First-principles data

Q: What does HSE06 give for IrPd [I41/amd]?
A: The Debye temperature derived from elastic moduli is 367.2 K.

Q: What does PBEsol give for ZnHfNbC [P2/m] (on the lattice of MgHfNbC)?
A: The Debye temperature derived from elastic moduli is 321.1 K.

Task: estimate the PBEsol result for Cd3SbBr3 [Pm] (on the lattice of Cd3SbI3).
Answer: Debye temperature derived from elastic moduli 120.1 K

Q: What does r2SCAN give for Nb6AgPd3 [Amm2]?
A: The Debye temperature derived from elastic moduli is 325.8 K.

Task: estimate the r2SCAN result for Nb6MgPd3 [Amm2].
Answer: Debye temperature derived from elastic moduli 323.1 K

Task: estimate the r2SCAN result for Pt16BiAs [C2/m].
Answer: Debye temperature derived from elastic moduli 199.7 K

Task: estimate the optB88-vdW result for Cu2NiSn [P4/mmm].
Answer: Debye temperature derived from elastic moduli 299.0 K

Task: estimate the HSE06 result for V2Mo5 [C2/m].
Answer: Debye temperature derived from elastic moduli 474.3 K

Task: estimate the GAM result for zinc polonide [P63mc].
Answer: Debye temperature derived from elastic moduli 154.1 K

Q: What does PBEsol give for Au3Cu [Pmmn]?
A: The Debye temperature derived from elastic moduli is 162.6 K.

Task: estimate the PBEsol result for NbTa2W8 [C2/m].
Answer: Debye temperature derived from elastic moduli 351.4 K

Task: estimate the PBEsol result for Sc5BiSe4 [Immm].
Answer: Debye temperature derived from elastic moduli 317.3 K

Q: What does r2SCAN give for CsBaBi [P4/nmm] (at 3 GPa)?
A: The Debye temperature derived from elastic moduli is 76.56 K.

Q: What does vdW-DF3-opt1 give for AuPbSeF [P4/nmm]?
A: The Debye temperature derived from elastic moduli is 186.2 K.

Q: What does r2SCAN give for IrPtSi2 [Pmc21]?
A: The Debye temperature derived from elastic moduli is 393.3 K.

Task: estimate the PBEsol result for Os3Pd4 [C2/m] (on the lattice of Fe3Pd4).
Answer: Debye temperature derived from elastic moduli 437.3 K